DFT results

## Cu4In4SeS7 (Imm2)
DFT (r2SCAN) results
mean interatomic distance between selenium and its 4 nearest neighbouring atoms: 2.509 angstrom